With r2SCAN meta-GGA, we obtain for Be₃ZnO₄ (#121) (absolute temperature 300 K) a cutoff frequency for 50% of the phonon heat transport in 100 nm grains of 182 cm-1 and a cutoff frequency for 90% of the phonon heat transport in 100 nm grains of 492 cm-1.

With r2SCAN+U, we obtain for Mn₂BaO₃ (#71) (absolute temperature 600 K) a cutoff frequency for 50% of the phonon heat transport in 100 nm grains of 79 cm-1 and a cutoff frequency for 90% of the phonon heat transport in 100 nm grains of 309 cm-1.

With r2SCAN meta-GGA, we obtain for AuSiAs (#5) (absolute temperature 300 K) a cutoff frequency for 50% of the phonon heat transport in 100 nm grains of 62 cm-1 and a cutoff frequency for 90% of the phonon heat transport in 100 nm grains of 104 cm-1.

Calculations on SnAg₃P₇ (#11) (absolute temperature 300 K) with r2SCAN meta-GGA yield a cutoff frequency for 50% of the phonon heat transport in 100 nm grains of 42 cm-1 and a cutoff frequency for 90% of the phonon heat transport in 100 nm grains of 140 cm-1.